{"compound": "Cu3Si", "space_group": "P4/mmm", "measured": "Cu3Si (phase not stated): resistivity 53 μΩ cm (film, 293 K)", "method": "GGA-PBEsol", "resistivity from phonons at 300 K (in the basal plane) [μΩ cm]": 5.183, "resistivity from phonons at 300 K (along c) [μΩ cm]": 5.156, "electron-phonon coupling constant λ": 0.269, "electrons' mean free path at 300 K [nm]": 15.29}
{"compound": "VRh2Ga", "space_group": "P4/mmm", "method": "PET-MAD-S 1.6 (machine-learned potential)", "lowest optical phonon at the zone centre (negative if imaginary) [cm⁻¹]": 98.29}